{"compound": "ilmenite-type SnCdO3", "method": "PBEsol+D3(BJ)", "remark": "doubtful: it includes the strain energy of another functional's geometry", "E_form [eV/atom]": -1.58}
{"compound": "CuAgPt", "space_group": "I4mm", "method": "SOGGA11", "E_form [eV/atom]": -0.04}